First-principles data

SnCdSrS4 (I-4)
functional: r²SCAN+rVV10
E_f: -1.13 eV per atom

AgIrSrBa (Pmmn)
functional: PBE
E_f: -0.14 eV per atom